HSE06 on r2SCAN geometries gives an O atom (bonded to 2 Ga and 1 Zn; 2.94 Å from the defect) at an O vacancy holding one H (charge +1; as H on metal; the missing O was bonded to 1 In and 3 Ga; nearest metals Ga at 2.0 Å, Ga at 2.3 Å, Ga at 2.4 Å, In at 2.5 Å and Ga at 3.7 Å) in amorphous InGaZnO$_{4}$ (a-InGaZnO$_{4}$) (remark: such values missed their lab check; a learned potential made the glass) a ¹⁷O NMR quadrupolar coupling parameter C_Q of 5.43 MHz.